[PET-OMAD-S+D3(BJ) (machine-learned potential)] YSc2InN4 (space group R-3m), +2% biaxial strain in the (10-10) plane, other dimensions held: ΔE vs. the undeformed cell = 12.94 meV atom⁻¹, mean biaxial stress (tension positive) = 8.292 GPa